1. rhombohedral PdNiF₆ (No. 148), udud magnetic order: HSE06 total magnetic moment per atom 0.0 μ_B/atom [experiment: PdNiF6 (LiSbF6 type, R-3): saturation moment per atom = 0.177 μB (4.2 K, magnetization vs 1/H)]
2. tetragonal Cs₂ScI₅ (No. 123), under uniaxial strain of -0.75% in the [001] direction: r2SCAN (remark: doubtful) m_e* 2.56 mₑ
3. rhombohedral Au₆Cd (No. 148): r2SCAN mean density of states in a window of roughly ±0.2 eV centred on E_F 0.255 states/eV per atom
4. FeCu2Au (R-3m): r2SCAN ΔH_f 0.2 eV atom⁻¹
5. monoclinic Zr₄NiPt₃Ge₄ (No. 6): r2SCAN-L (remark: doubtful: it includes the strain energy of another functional's geometry) ΔH_f -0.9 eV atom⁻¹
6. orthorhombic IrCoRhAl₄ (No. 38), (001) in-plane biaxial strain of +2%, no out-of-plane cell relaxation: HSE06 mean density of states in a window of roughly ±0.2 eV centred on E_F 0.296 states/eV per atom, strain-induced change in total energy 14.26 meV atom⁻¹, average in-plane normal stress (+ tensile, − compressive) 7.663 GPa
7. monoclinic In₂PAs (No. 6), (001) in-plane biaxial strain of +0.8%: HSE06 calculated lowest direct bandgap 0.792 eV
8. trigonal TaW₃S₅Te₃ (No. 156), (0001) in-plane biaxial strain of -0.75%: rev-vdW-DF2 mean density of states in a window of roughly ±0.4 eV centred on E_F 0.245 states/eV per atom, strain-induced change in total energy 1.716 meV atom⁻¹, average in-plane normal stress (+ tensile, − compressive) -1.723 GPa
9. tetragonal Cs₂NaNbOCl₅ (No. 107): SevenNet-0 (machine-learned potential) frequency of the lowest Γ-point optical mode (negative values denote imaginary frequencies) 11.85 cm^-1
10. CaB6 (Pm-3m): LDA G_H 87.62 GPa, E_VRH 222.6 GPa, second-order elastic constant C11 461.9 GPa, second-order elastic constant C12 11.32 GPa, second-order elastic constant C44 40.79 GPa, Poisson's ratio ν_H in the Hill approximation 0.270 [experiment: Young's modulus = 452 GPa (CaB6 type)]
11. Hg3S2Se (I-4m2): revPBE0 (remark: doubtful: it includes the strain energy of another functional's geometry) total energy with respect to the P4̄m2 configuration with 22% unlike-atom pairs 0.629 meV atom⁻¹
12. tetragonal CaCrO₂ (No. 123): LDA (remark: not the ground state; doubtful) near-E_F spin polarization 52.67 %
13. monoclinic CdAsI (No. 11): rVV10 mean density of states in a window of roughly ±0.2 eV centred on E_F 0.196 states/eV per atom
14. tetragonal GaAl₄As₅ (No. 119), under uniaxial strain of -1% in the [110] direction: r2SCAN calculated band gap 1.7 eV
15. orthorhombic CdGa₃ (No. 65), under uniaxial strain of -1% in the [010] direction: r2SCAN longest Ga–X distance (X = first-shell neighbor) 3.168 Å, mean transverse strain ε_trans 0.315 %
16. trigonal U₂N₂Se (No. 164): r2SCAN-L V/N 18 Å3/atom
17. Ag2Cd2InGa (Pm), +3.6% biaxial strain in the (001) plane, other dimensions held: PET-OMAD-S (machine-learned potential) strain-induced change in total energy 18.43 meV atom⁻¹, average in-plane normal stress (+ tensile, − compressive) 3.811 GPa
18. Zn5Se4Te (I4/mmm): PBEsol V/N 19 Å3/atom
19. trigonal ReSn₂S₂Se₄ (No. 156): HSE06 calculated band gap 0.0 eV
20. TiFe4Zn (F-43m), +1.6% biaxial strain in the (110) plane: mBEEF (remark: doubtful) mean density of states in a window of roughly ±0.2 eV centred on E_F 0.671 states/eV per atom, near-E_F spin polarization -31.45 %, highest spin moment of any atom 2.072 μB
21. trigonal CaYZn₂Ga₂ (No. 164), (0001) in-plane biaxial strain of +1%: r2SCAN calculated band gap 0.0 eV
22. rhombohedral C₄Cl₃CoO₄Si (No. 146), under uniaxial strain of +0.75% in the [112̄0] direction: DD-PBE0 calculated lowest direct bandgap 7.470 eV
23. PtCuSn6 (R-3), on the lattice of PtAgSn6: r2SCAN calculated band gap 0.0 eV
24. trigonal Li₂SnF₆ (No. 150), (101̄0) in-plane biaxial strain of +1%: PBEsol m_e* 0.78 mₑ
25. tetragonal WRu₈ (No. 139): r2SCAN (remark: without LO-TO splitting) highest phonon wavenumber at q = 0 (without LO–TO splitting) 226 cm^-1
26. coesite (SiO₂), (100) in-plane biaxial strain of -2%: evGW0@r2SCAN calculated band gap 9.3 eV [experiment: unstrained SiO2 (amorphous): band gap = 8.9 eV (approximate)]
27. monoclinic C₅H₈NO₃PS (No. 14), at 4.5 GPa: MACE-MPA-0+D3(BJ) (machine-learned potential) (remark: doubtful: it relaxed to a cell whose proportions differ from the given one's by over 8%; without LO-TO splitting) highest phonon wavenumber at q = 0 (without LO–TO splitting) 3193 cm^-1
28. Cd5S4Se (I4/m), +1% uniaxial strain along [001]: HSE06 calculated lowest direct bandgap 1.292 eV, median photon energy of the optical transitions 5.345 eV
29. hexagonal VNiGe (No. 187): PBEsol R at 589 nm 48.48 %, real part of the complex refractive index at 589 nm 3.649, real part of the complex refractive index at 193 nm 2.040, extinction coefficient at 193 nm 2.458
30. monoclinic ScTaCoSi₂ (No. 12), at 4 GPa: SevenNet-l3i5 (machine-learned potential) V/N 15 Å3/atom
31. tetragonal MnNiAl₂ (No. 123): LDA+SOC mean density of states in a window of roughly ±0.2 eV centred on E_F 0.491 states/eV per atom, highest spin moment of any atom 2.134 μB, largest magnitude of the atomic orbital moment μ_L 0.027 μB
32. orthorhombic SrYAgSe₃ (No. 63), (100) in-plane biaxial strain of +1.5%: r2SCAN longest Y–X distance (X = first-shell neighbor) 2.991 Å, lattice strain perpendicular to the (100) planes -0.797 %